LaRh3 on BeTe(001) by r²SCAN with HSE06 band edges (remark: this method failed its lab check) → electron barrier 1.45 eV, hole barrier 0.96 eV
interface between scandium arsenide and AlGaAs2(110) by r2SCAN meta-GGA → interface energy 0.73 J/m²
R-3 calcium hexafluoroplatinate (11-20)/P4/nmm lead fluorobromide (001) interface by r²SCAN+rVV10 → work of separation 0.31 J/m², shortest distance across 2.47 Å, interface dipole 0.33 eV
Pbca palladium disulfide (001)/P-4m2 InGaP2(001) [zincblende (100)] by r²SCAN+rVV10 with HSE06 band edges → valence offset (film less substrate) -0.31 eV, conduction offset (film less substrate) -1.18 eV
I4_1/amd tin(110)/P-4m2 Si3Ge(210) [diamond structure (310)] interface by r²SCAN+rVV10 (remark: this method failed a lab check: work of separation) → work of separation 1.58 J/m²
I4/mmm KAgO(110)/Immm CsS(101) by r²SCAN+rVV10 with HSE06 band edges → valence offset (film less substrate) -0.31 eV, conduction offset (film less substrate) -0.05 eV
interface between ruthenium dioxide and silicon(100) by r²SCAN with HSE06 band edges (remark: this method failed its lab check) → electron barrier 0.57 eV, hole barrier 0.55 eV
Pnma CoB(210) on P-6m2 ZrTe(10-10) by r²SCAN+rVV10 → work of separation 1.10 J/m², shortest distance across 2.49 Å, contact potential 0.74 eV
Fm-3m Co(100) on Pnma CaTiO3(010) by r²SCAN+rVV10 → shortest distance across 1.95 Å, interface dipole 0.23 eV
crystalline Mo3YN4 on an a-ZrO2 substrate by r2SCAN meta-GGA (remark: a learned potential made the glass) → work function of the parted electrode 2.958 eV, unrelaxed work of separation 2.528 J/m²
Hf2Ga3 on InGaP2(110) by r²SCAN with HSE06 band edges (remark: this method failed its lab check) → electron barrier 0.78 eV, hole barrier 0.95 eV
interface of Ga0.875Al0.125P with Al0.75Ga0.25P0.6875Sb0.3125, pseudomorphic on AlAs0.25P0.75(001) by HSE06+SOC → electron barrier from the first layer into the second -0.243 eV, hole barrier from the first layer into the second -0.654 eV, calculated first layer's gap 2.040 eV, calculated second layer's gap 1.143 eV
interface of Ba0.5Sr0.5Zr0.75Ti0.25O3 with lead zirconate, pseudomorphic on Ba0.5Sr0.5Zr0.75Ti0.25O3(001) by a dielectric-dependent hybrid+SOC (remark: this method failed a lab check: barrier for electrons) → electron barrier from the first layer into the second 0.240 eV
Hf3Rh5 on Si(111) by r²SCAN with HSE06 band edges (remark: this method failed its lab check) → electron barrier 0.62 eV, hole barrier 0.50 eV
interface between trichromium silicide and beryllium telluride (001) by r2SCAN meta-GGA → interface energy 2.49 J/m²
interface between a-Nb2Zr2O9 and gallium nitride by r²SCAN with hybrid band edges (remark: a learned potential made the glass; this method failed a lab check: barrier for electrons) → electron barrier 0.935 eV
P4/mmm Ba2Nb5O9(001)/P6_3/m silicon nitride (10-10) Schottky contact by r²SCAN+rVV10 with HSE06 band edges (remark: this method failed a lab check: a barrier's change between two metals on one substrate) → electron barrier 3.54 eV, hole barrier 2.25 eV
CdSe/In0.875Ga0.125As on In0.875Ga0.125As(110) by HSE06+SOC (remark: this method failed a lab check: barrier for electrons) → electron barrier from the first layer into the second -0.257 eV
Fd-3m germanium(110)/Pnma gadolinium scandate (001) by r²SCAN+rVV10 with HSE06 band edges (remark: 4f levels left out) → valence offset (film less substrate) 3.36 eV, conduction offset (film less substrate) -2.26 eV
interface between RhSb and zinc oxide (10-10) by r2SCAN meta-GGA → interface energy 1.61 J/m²
Fm-3m magnesium stannide (111)/C2/m manganese phosphorus trisulfide (001) interface by r²SCAN+rVV10 → work of separation 0.59 J/m², shortest distance across 2.56 Å, interface dipole -1.22 eV
interface between a-La0.5Ta0.5O1.22N0.52 and gallium nitride by r²SCAN with hybrid band edges (remark: a learned potential made the glass; this method failed a lab check: barrier for electrons) → electron barrier 1.099 eV
I4/m Hf5Te4(110)/P6_3/mmc Ti2AlN(0001) interface by r²SCAN+rVV10 → work of separation 2.53 J/m², shortest distance across 2.74 Å, contact potential -1.35 eV
P63/mmc Ti(0001) on Pnma YScO3(100) by r²SCAN+rVV10 with HSE06 band edges (remark: this method failed a lab check: a barrier's change between two metals on one substrate) → electron barrier 1.54 eV, hole barrier 4.76 eV
Co3Zr on an a-HfO2 substrate by r²SCAN with HSE06 band edges (remark: a learned potential made the glass; doubtful) → hole barrier 4.036 eV
P6_3/mmc Ti2AlN(10-10)/Pnma GaO2H(100) interface by r²SCAN+rVV10 → shortest distance across 1.89 Å, interface dipole 0.41 eV
Pnma SrCaSn(001)/P3_121 germanium dioxide (10-10) interface by r²SCAN+rVV10 → shortest distance across 2.11 Å
Pm-3m TbHg(111)/Fd-3m carbon(111) Schottky contact by r²SCAN+rVV10 with HSE06 band edges (remark: this method failed a lab check: a barrier's change between two metals on one substrate; 4f levels left out) → electron barrier 4.12 eV, hole barrier 1.19 eV
Cmcm YGe(010) on P-4m2 AlGaAs2(100) [zincblende (110)] by r²SCAN+rVV10 (remark: this method failed a lab check: work of separation) → work of separation 1.36 J/m²
P-4m2 InGaSb2(001) [zincblende (100)]/I-42d silver indium telluride (001), lattice match 4 by r²SCAN+rVV10 with HSE06 band edges (remark: not checked against measurements) → valence offset (film less substrate) 0.27 eV, conduction offset (film less substrate) -0.42 eV
Im-3m tantalum(110)/P2_13 zirconium oxysulfide (110) Schottky contact by r²SCAN+rVV10 with HSE06 band edges (remark: this method failed a lab check: a barrier's change between two metals on one substrate) → electron barrier 0.62 eV, hole barrier 2.86 eV
Fd-3m LuRh2(110) on Im-3m Cr(110) by r²SCAN+rVV10 → work of separation 4.24 J/m², shortest distance across 2.40 Å, contact potential -0.42 eV